Simulation summary

We ran PBEsol on r²SCAN+rVV10 geometries on a polar Pca2_1 ZrO₂(001) slab between the (110) faces of two molybdenum electrodes shorted together (8 cation planes thick, bcc Mo strained to fit the film, abrupt single-domain model, polarization counted from cubic fluorite, with 1 O removed for each outermost cation at its top interface) (remark: not checked against measurements) and found that its ΔΦBn (mean of top and bottom interfaces, up minus down polarization) is -0.37 eV.
We ran r2SCAN meta-GGA on an O atom (neighbours Zn at 1.95 Å (which has 4 O), Zn at 1.95 Å (4 O), In at 2.08 Å (6 O), In at 2.53 Å (5 O); 2.95 Å from the defect) at an O vacancy holding one H (charge -1; as H on metal; the missing O was bonded to 1 In and 2 Zn; nearest metals Zn at 1.7 Å, Zn at 1.9 Å, In at 2.1 Å, Zn at 3.3 Å and Zn at 3.5 Å) in a-InZnO (In:Zn = 1:1) (remark: such values missed their lab check; a learned potential made the glass; it may ionize in a larger cell; metals trap two of the electrons, and in HSE06 such forms are almost never as stable as charge +1) and found that its ¹⁷O quadrupolar coupling constant C_Q is 2.56 MHz and its EFG asymmetry parameter η is 0.57.
We ran RPBE//rev-vdW-DF2 on the surface reaction Rh(hfac)(CO)₂* -> Rh(CF₃C(O)CC(CF₃)O)(CO)₂* + H* over the (111) facet of Rh precovered with 11.4 Al per nm² (1.57 nm² cell, hfac: hexafluoroacetylacetonate) (remark: the layer has a lower arrangement that the search missed; the surface itself rearranges; the layer rearranges into a higher form than its reference, and a lower one may exist; the search may have missed a lower arrangement of the layer; it binds differently on the clean surface) and found that its change in transition-state energy from the clean surface, with both energies relative to the gas is -1.70 eV.
We ran harmonic transition-state theory on r²SCAN+rVV10//rev-vdW-DF2 on *CHCHCCHCH + *O → *CHCHCCHC + *OH on Ir(100) (remark: the same calculation in rev-vdW-DF2 missed its lab check on barriers; a lower minimum lies just before the saddle) and found that its log10 of the forward rate constant in s⁻¹ at 200 °C, per site at unit coverages is 6.9, its log10 of the forward rate constant in s⁻¹ at 300 °C, per site at unit coverages is 7.9 and its log10 of the forward rate constant in s⁻¹ at 400 °C, per site at unit coverages is 8.6.
We ran r²SCAN on HSE06 geometries on the (F_N–B_Ga) defect complex in gallium nitride (GaN) (charge +1, spin 1/2, about C1 symmetry, nucleus: Ga with 4 N at 1.93 to 1.96 Å, 3.15 Å from the atom with the most spin) (remark: this charge is never the stable one) and found that its ⁶⁹Ga quadrupole coupling constant is 3.09 MHz and its Voronoi spin population of the atom is 0.011 electrons.
When one impact of a neutral 15 eV Ar atom on clean Si₀.₅Ge₀.₅(100)-p(2×2) surface with buckled dimers (normal incidence, aimed at a point 0.1 Å from the middle of the widest gap between the top atoms, trajectory passing 0.51 Å from a Ge atom 2.9 Å below the top and 1.52 Å from a Ge atom 4.3 Å below the top, slab at 0 K, depth measured down from the host's highest atom, negative above it) is calculated with r²SCAN molecular dynamics (remark: one trajectory, not a mean), the kinetic energy carried by the projectile 1.3 fs into the trajectory is 15.03 eV, the kinetic energy carried by the projectile 8.9 fs into the trajectory is 14.99 eV, the kinetic energy carried by the projectile 16.6 fs into the trajectory is 14.72 eV, the kinetic energy carried by the projectile 24.4 fs into the trajectory is 13.68 eV, the kinetic energy carried by the projectile 32.7 fs into the trajectory is 10.64 eV and the kinetic energy carried by the projectile 45.8 fs into the trajectory is 3.36 eV.
We ran optB88-vdW//rev-vdW-DF2 on SiH₃CH₃* dissociation to SiH₂CH₃* + H* over Si-precovered, Si-terminated TaSi₂(10-12) (11.8 adatoms/nm²) (1.53 nm² of surface per periodic cell) (remark: not checked against measurements) and found that its reaction energy E_rxn, non-interacting separate adsorbates is -1.10 eV.
We ran harmonic transition-state theory on RPBE//rev-vdW-DF2 on the bond-breaking step that turns adsorbed CoH(PF₃)₄ into adsorbed Co(PF₃)₄ plus hydrogen adatom on Co/Si-terminated CoSi₂(110) (remark: the reactant is unbound in this method, so this means little) and found that its log10 of the forward rate constant in s⁻¹ at 200 °C is 3.1, its log10 of the forward rate constant in s⁻¹ at 300 °C is 4.8 and its log10 of the forward rate constant in s⁻¹ at 400 °C is 6.0.
When an O atom (neighbours Ga at 1.85 Å (which has 4 O), Ga at 1.91 Å (4 O), Zn at 2.11 Å (4 O); 1.55 Å from the defect) at an O vacancy (charge +2; the missing O was bonded to 2 Ga and 2 Zn; nearest metals Ga at 1.8 Å, Ga at 2.0 Å, Zn at 2.1 Å, Zn at 2.6 Å and Zn at 3.4 Å) in amorphous Ga-Zn oxide (Ga:Zn = 1:1) is calculated with LAK ΔSCF on r²SCAN geometries (remark: not checked against measurements; a learned potential made the glass; without the cell's charged background, about 0.2 eV higher per unit of positive charge), the O 1s binding energy relative to the average for oxygen in the defect-free film is 0.59 eV.
We ran r²SCAN molecular dynamics on the recoil ejection of O from the surface of initially adsorbate-free Al(110) slab with O added at an areal density of 1.1 nm⁻² (9.075 eV O recoil perpendicular to and away from the surface, outermost site, 3 O–Al surface bonds, cell area 0.90 nm², 0 K, one run) and found that its out-of-plane kinetic energy of the oxygen atom at 5.24 fs is 8.14 eV, its out-of-plane kinetic energy of the oxygen atom at 10.98 fs is 6.07 eV, its out-of-plane kinetic energy of the oxygen atom at 16.57 fs is 4.19 eV, its out-of-plane kinetic energy of the oxygen atom at 24.68 fs is 2.70 eV, its out-of-plane kinetic energy of the oxygen atom at 34.31 fs is 1.78 eV and its out-of-plane kinetic energy of the oxygen atom at 47.81 fs is 1.04 eV.
We ran rev-vdW-DF2 on N at a subsurface interstitial site of the Al-terminated γ-phase TiAl(110) surface (indices of the four-atom cell, the most weakly bound atom of an adsorbed layer of 4.4 N atoms/nm² (3 per cell), with the others left on the surface, most stable site up to 2.15 Å deep) and found that its signed vertical distance of N above the clean slab's top atoms is -2.67 Å, its distance from the nitrogen atom to its nearest titanium neighbor is 2.03 Å, its distance from the nitrogen atom to its nearest aluminum neighbor is 2.06 Å, its distance from N to its nearest N neighbor in the adlayer is 4.00 Å and its atoms-in-molecules (AIM) charge of nitrogen is -2.13 e.
We ran transition-state theory on r²SCAN+rVV10 on the reaction H2O → OH* + H* (dissociative adsorption) on bare Cu(100) (1.01 nm² cell) (remark: this method missed its lab check on barriers) and found that its log10 of the rate constant in s⁻¹ from the adsorbed state at 300 °C is 5.7 and its log10 of the rate constant in s⁻¹ from the adsorbed state at 400 °C is 6.6.
When a surface Hf atom (bonded to 5 O and N, and to F of the adsorbate; 1.1 Å below the adsorbate-free surface's top heavy atom; Hf-O 2.02 to 2.31 Å, Hf-N 2.23 Å, Hf-adsorbate F 2.01 Å) beside reacted ClF3 (split into ClF (with no bond to the surface) and 2 × F (on Hf)) on aminated monoclinic HfO2(001), with 3.8 bridging NH2 and 3.8 bridging OH per nm² (coverage 0.95 per nm²) is calculated with r²SCAN ΔSCF on r²SCAN+rVV10 geometries (remark: its lab check passed, but had no case like this; the surface is metastable, as it has a lower form; other products may be lower; less sure for a transition metal in a compound), the Hf 4f7/2 binding energy shift relative to the substrate peak is -0.12 eV, the Hf 4f7/2 XPS shift due to initial-state effects, measured from the substrate's own peak is -0.37 eV and the Hf 4f7/2 core-level shift from the substrate line (final-state part only) is 0.25 eV.
When tetragonal (P42/nmc) ZrO2 (clamped to the polar phase's (011) plane at -3% biaxial strain, in its own lowest orientation) is calculated with HSE06 on r²SCAN+rVV10 geometries (remark: the same calculation in r2SCAN+rVV10 missed its lab check), the relative energy with respect to the ferroelectric Pca2_1 film is -16.0 meV per formula unit.
When random substitution of tantalum by tungsten in tantalum nitride (Ta₂N) (space group P-3m1, trigonal) (12.1 defects per 100 lattice sites, i.e. 18% of the Ta sublattice, static lattice, directionally averaged) is calculated with PBEsol + Kubo-Greenwood, the electrical resistivity in the T → 0 limit is 25.9 μΩ-cm and the ratio of residual resistivity ρ0 to defect content is 2.1 μΩ cm per % of sites.
When polar Pca2₁ Hf₀.₇₅Zr₀.₂₅O₂ containing Mg on 6.25% of cation sites together with compensating O-site vacancies on 3.12% of O sites (no applied stress, one quasirandom Hf₂₃Zr₇Mg₂O₆₂ supercell, single-domain homogeneous reversal by way of the T phase (P4_2/nmc)) is calculated with HSE06 on r²SCAN+rVV10 geometries, the calculated electronic band gap (at the transition state) is 5.66 eV.
We ran r²SCAN on HSE06 geometries on Ag_Si in β-Si₃N₄ (charge -1, spin 1, about Cs symmetry, nucleus: N with 2 Si at 1.69 Å and 1 Ag at 2.03 Å, 2.03 Å from the atom with the most spin) and found that its CQ(¹⁴N) is -2.35 MHz and its Voronoi spin population of the atom is 0.351 electrons.
When an ordered monolayer of the thiol C10H5F17S (R-SH → RS* + ½ H2, R = 1H,1H,2H,2H-perfluorodecyl) on bare Pt(111) (2.5 molecules per nm², 1 per cell) is calculated with rev-vdW-DF2 (remark: this kind of calculation missed its lab check; such changes were mostly too negative), the coating-induced work function change is -0.75 eV.
We ran GGA-PBEsol on the band of the O-H stretch of weakly hydrogen-bonded OH bonded to Si (2 modes per cell) at the reacting site after the step Ta-O-H* + HfCl4 → Ta-O-HfCl3* + HCl (earlier: TaCl5 binds at O-H and loses Cl as HCl, then H2O replaces the grafted group's Cl with OH, releasing HCl (four times)) on (101) surface of α-cristobalite SiO₂ with 4.9 Q³ silanols/nm² (cell covering 1.6 square nanometres) (remark: not checked against measurements; the product may have lower forms) and found that its IR intensity per cell with the field normal to the surface is 110 km/mol.
We ran HSE06 hybrid DFT on polar Pca2₁ Hf₀.₅Zr₀.₅O₂ containing K on 6.25% of cation sites together with compensating O-site vacancies on 4.69% of O sites (fully relaxed Hf₁₅Zr₁₅K₂O₆₁ supercell, one special quasi-random structure) (remark: not checked against measurements; a more distorted form of the stress-free polar phase is lower) and found that its calculated electronic band gap (counting any defect levels) is 5.15 eV.
We ran HSE06 hybrid DFT on Bi_La in hexagonal La₂O₃ (space group P-3m1, trigonal) (charge +1, spin 1/2, about C3v symmetry, nucleus: La with 7 O at 2.38 to 2.75 Å, 5.32 Å from the atom with the most spin, mean of 3 alike) (remark: this charge is never the stable one) and found that its Voronoi spin population of the atom is 0.002 electrons and its Np↑ − Np↓ in the atom's PAW sphere is 0.001 electrons.
When gaseous ZnMe(nBu) (name: butyl(methyl)zinc) is calculated with binary-encounter-Bethe (BEB) theory on G0W0 levels//ωB97X-D3(BJ) (remark: not checked against measurements), the electron-impact TICS at 70 eV is 18.2 Å², the electron-impact TICS at 100 eV is 17.9 Å², the electron-impact TICS at 200 eV is 14.5 Å², the electron-impact TICS at 500 eV is 8.87 Å² and the electron-impact TICS at 1000 eV is 5.52 Å².
We ran GGA-PBEsol on chlorine diffusion along the CSL heterointerface of Cu(111) and β-phase Si₃N₄(0001) (commensurate 9:1 interface supercell, rotated 0°, Si₃N₄ strained -0.3%/-0.3%) (remark: the same calculation in r2SCAN missed its lab check; an idealized interface; may depend on the cell's width) and found that its migration activation energy Em of interstitial(cy) Cl parallel to [-101] is 1.40 eV and its migration activation energy Em of interstitial(cy) Cl parallel to [1-21] is 1.40 eV.
We ran r²SCAN with a full core hole on an O atom (neighbours Ga at 1.80 Å (which has 4 O), In at 2.15 Å (6 O), In at 2.22 Å (6 O); 2.6 Å from the defect) at an O vacancy (charge 0; the missing O was bonded to 1 In, 2 Ga and 1 Zn; nearest metals Ga at 1.8 Å, In at 1.8 Å, Zn at 2.5 Å, Ga at 2.5 Å and Ga at 3.5 Å) in amorphous In-Ga-Zn oxide (In:Ga:Zn = 3:2:1) (1 eV broadening, energy scale calibrated to ZnO's measured peak) (remark: such values missed their lab check; a learned potential made the glass) and found that its O K-edge absorption threshold (taken at a cross-section of 0.25 Mb) is 531.76 eV, its O K-edge XAS intensity-weighted average energy (IWAE, 528–548 eV) is 538.39 eV, its O K-edge XANES peak energy (peak 1 of 3) is 533.8 eV, its E_peak (O K-edge XAS, 2nd of 3 peaks) is 536.6 eV and its hν at O K-edge XAS peak 3 of 3 is 545.0 eV.